Simulation summary

PBEsol run on (100) Sc2Co2Zn surface (space group Immm), 5.9 Å thick finished: density of states within about 0.2 eV of the Fermi level = 0.890 states/eV per atom